First-principles data

DFT-PBEsol predicts that the band of the antisymmetric Si-O stretch of O bonded to two Si (one mode per cell) at the reacting site after the step O-H* + SiH3(NiPr2) → O-SiH3* + HNiPr2 on Q³ α-cristobalite SiO2(101) surface (4.9 SiOH nm⁻²) (cell covering 1.6 square nanometres) (remark: such values missed their lab check in r2SCAN+rVV10; another conformer than in r2SCAN+rVV10; the product may have lower forms) has a wave number (harmonic) of 1144 1/cm.